- triclinic RuP3 (#2): r²SCAN square root of the per-axis mean-square displacement (MSD) of Ru at 0 K 0.029 Å, square root of the per-axis mean-square displacement (MSD) of P at 0 K 0.042 Å
- tetragonal ordered BaHf0.5Ti0.5O3 (#99): r²SCAN square root of the per-axis mean-square displacement (MSD) of Ba at 0 K 0.035 Å, square root of the per-axis mean-square displacement (MSD) of Hf at 0 K 0.027 Å, square root of the per-axis mean-square displacement (MSD) of Ti at 0 K 0.038 Å, square root of the per-axis mean-square displacement (MSD) of O at 0 K 0.058 Å
- cubic Co2TiGa (#225): r²SCAN square root of the per-axis mean-square displacement (MSD) of Co at 0 K 0.039 Å, square root of the per-axis mean-square displacement (MSD) of Ti at 0 K 0.038 Å, square root of the per-axis mean-square displacement (MSD) of Ga at 0 K 0.037 Å
- tetragonal MgFe(SeO4)2 (#119): r2SCAN+U square root of the per-axis mean-square displacement (MSD) of Mg at 0 K 0.061 Å, square root of the per-axis mean-square displacement (MSD) of Fe at 0 K 0.046 Å, square root of the per-axis mean-square displacement (MSD) of Se at 0 K 0.036 Å, square root of the per-axis mean-square displacement (MSD) of O at 0 K 0.065 Å
- tetragonal U2RuC2 (#139): r²SCAN square root of the per-axis mean-square displacement (MSD) of U at 0 K 0.026 Å, square root of the per-axis mean-square displacement (MSD) of Ru at 0 K 0.038 Å, square root of the per-axis mean-square displacement (MSD) of C at 0 K 0.060 Å
- 1T-TaSe2: r2SCAN+rVV10 square root of the per-axis mean-square displacement (MSD) of Ta at 0 K 0.032 Å, square root of the per-axis mean-square displacement (MSD) of Se at 0 K 0.038 Å
- double perovskite NaLa2RuO6: r²SCAN square root of the per-axis mean-square displacement (MSD) of Na at 0 K 0.056 Å, square root of the per-axis mean-square displacement (MSD) of La at 0 K 0.035 Å, square root of the per-axis mean-square displacement (MSD) of Ru at 0 K 0.031 Å, square root of the per-axis mean-square displacement (MSD) of O at 0 K 0.059 Å
- monoclinic ordered Zr0.5Ti0.5S2 (#10): r2SCAN+rVV10 square root of the per-axis mean-square displacement (MSD) of Zr at 0 K 0.043 Å, square root of the per-axis mean-square displacement (MSD) of Ti at 0 K 0.054 Å, square root of the per-axis mean-square displacement (MSD) of S at 0 K 0.050 Å
- trigonal Ca2Ga2Se2S3 (#164): r2SCAN+rVV10 square root of the per-axis mean-square displacement (MSD) of Ca at 0 K 0.050 Å, square root of the per-axis mean-square displacement (MSD) of Ga at 0 K 0.045 Å, square root of the per-axis mean-square displacement (MSD) of Se at 0 K 0.043 Å, square root of the per-axis mean-square displacement (MSD) of S at 0 K 0.054 Å
- MoPt (Pmma): r²SCAN square root of the per-axis mean-square displacement (MSD) of Mo at 0 K 0.031 Å, square root of the per-axis mean-square displacement (MSD) of Pt at 0 K 0.026 Å
- V2CP MAX phase: r²SCAN square root of the per-axis mean-square displacement (MSD) of V at 0 K 0.037 Å, square root of the per-axis mean-square displacement (MSD) of C at 0 K 0.050 Å, square root of the per-axis mean-square displacement (MSD) of P at 0 K 0.042 Å
- orthorhombic Mn3Ge (#59): r²SCAN square root of the per-axis mean-square displacement (MSD) of Mn at 0 K 0.044 Å, square root of the per-axis mean-square displacement (MSD) of Ge at 0 K 0.040 Å
- orthorhombic CaAuIn2 (#63): r²SCAN square root of the per-axis mean-square displacement (MSD) of Ca at 0 K 0.056 Å, square root of the per-axis mean-square displacement (MSD) of Au at 0 K 0.037 Å, square root of the per-axis mean-square displacement (MSD) of In at 0 K 0.041 Å
- orthorhombic Ga (#63): r²SCAN square root of the per-axis mean-square displacement (MSD) of Ga at 0 K 0.058 Å
- MgF2 (Pa-3): r²SCAN square root of the per-axis mean-square displacement (MSD) of Mg at 0 K 0.051 Å, square root of the per-axis mean-square displacement (MSD) of F at 0 K 0.058 Å
- hexagonal Sc3PdAu2In3 (#189): r²SCAN square root of the per-axis mean-square displacement (MSD) of Sc at 0 K 0.048 Å, square root of the per-axis mean-square displacement (MSD) of Pd at 0 K 0.039 Å, square root of the per-axis mean-square displacement (MSD) of Au at 0 K 0.035 Å, square root of the per-axis mean-square displacement (MSD) of In at 0 K 0.038 Å